Calculated properties

| Crystal | Symmetry | System | Method | Remark | Result |
|---|---|---|---|---|---|
| bulk ZrF4 | C2/c | etch reaction ZrF4(s) + HI(g) → ZrF3I(g) + HF(g) | rev-vdW-DF2//r2SCAN+rVV10 | only r2SCAN+rVV10 has a lab check's verdict | overall reaction energy per removed atom 2.26 eV |
| the reaction Al(CH3CH(CH2)CH3)3I* + TaI4* → Al(CH3CH(CH2)CH3)2I* + Ta(CH3CH(CH2)CH3)I4* on Al-terminated Al3Ta(110) | - | - | rev-vdW-DF2 | this method missed its lab check; a lower path, on which other bonds change too, may exist; further bonds break past the saddle | ETS − EIS, with the reactants adsorbed separately as the initial state 2.40 eV |
| unsupported (001) thin film of I41/amd anatase TiO2 with a thickness of 6 metal-atom layers | - | cell: 2×2, cell area: 57 Å², HF uptake: 3 per face per cell | one-shot HSE06 on r2SCAN+rVV10 orbitals and geometries | this method missed its lab check; sensitive to the arrangement of H; the k-mesh can miss a band edge | ionisation energy from the bulk band edge (mean of both faces) 8.50 eV |
| monoclinic hafnium(IV) oxide | P21/c | (Va_O–La_Hf) defect complex, charge +2, spin 1/2, on the O site with 3 Hf at a mean 2.08 Å, about C1 symmetry, nucleus: La with 8 O at 2.22 to 3.26 Å, part of the defect, 3.26 Å from the atom with the most spin | r2SCAN on HSE06 geometries | - | Voronoi atomic spin population ρ -0.004 electrons |
| gas-phase reaction Al(vinyl)Cl2 → AlHCl2 + C2H2 | - | - | transition-state theory on ωB97M(2)//PBE0-D3(BJ) | not checked against measurements | log10 of the high-pressure-limit unimolecular rate constant k∞ in s⁻¹ at 200 °C -10.7; log10 of the high-pressure-limit unimolecular rate constant k∞ in s⁻¹ at 300 °C -6.5; log10 of the high-pressure-limit unimolecular rate constant k∞ in s⁻¹ at 400 °C -3.5 |
| the reaction CHC* + O* → C2* + OH* on Mo(321) | - | - | rev-vdW-DF2 | this method missed its lab check | ETS − EIS, with the reactants adsorbed separately as the initial state 1.53 eV |
| gas-phase dissociation SiH2(NMe3)⁻ (in loosely held pieces) → SiH(NMe3) + H⁻ | - | - | ωB97M-V//ωB97X-D3(BJ) | not checked against measurements; the ion is at best metastable; a dipole-bound anion wouldn't show in this basis | energy change on dissociation at 0 K 2.41 eV |
| single N atom on a pristine freestanding hexagonal SiO2 bilayer | - | - | r2SCAN+rVV10 | the atom probably desorbs more easily than it passes | zero-point correction to the barrier to pass through the sheet from where it lands 0.02 eV |
| gas-phase reaction MoO2Br2 → MoOBr2 + O | - | - | a collision-limit estimate on PBE0-D3(BJ) with Lindemann falloff | not checked against measurements | decadic logarithm of the maximum rate coefficient in s⁻¹ at 300 °C in 100 Pa of N2 -34.3 |
| an O vacancy in amorphous In-Zn oxide (In:Zn = 5:1) | - | Fermi level at the conduction band minimum, against ½O2 | DD-PBE0 | a learned potential made the glass; not checked against measurements | sample-to-sample standard deviation of E_form at the most favourable site, charge state +2 0.16 eV; sample-to-sample standard deviation of E_form at the most favourable site, charge state 0 0.28 eV |
| SiOCH, modeled as methylated amorphous SiO2 with 2.8 Si-CH3 and 1.4 OH per nm² | - | reaction OH* + triazole → C2H2N3* + H2O (triazole = 1,2,4-triazole), cell footprint 1.45 nm², gas pressure set to 10 Pa | transition-state theory on r2SCAN+rVV10 | this method missed its lab check on sticking probabilities; one patch of a glass that a learned potential made; the slab may have a lower form | base-10 logarithm of the per-site net rate in s⁻¹ at 150 °C, assuming no competing reactions -7.0; base-10 logarithm of the per-site net rate in s⁻¹ at 250 °C, assuming no competing reactions -5.9; base-10 logarithm of the per-site net rate in s⁻¹ at 350 °C, assuming no competing reactions -5.1; base-10 logarithm of the per-site net rate in s⁻¹ at 450 °C, assuming no competing reactions -4.5 |
| a-Si2N2O (NH2: 1.7 nm⁻², OH: 3.4 nm⁻², NH: 3.4 nm⁻²) | - | (dimethylamino)trimethylsilane adsorbed, cell footprint 1.18 nm², gas pressure set to 10 Pa | transition-state theory on r2SCAN+rVV10 | not checked against measurements; one patch of a glass that a learned potential made; the slab has a lower form | base-10 logarithm of the equilibrium fractional coverage of the intact adsorbate at 250 °C, without reactions -7.0 |